Zr₂GeSiO₈ (Imm2) was studied in MACE-MPA-0 (machine-learned potential), where its volume equals 11.1 Å³/atom.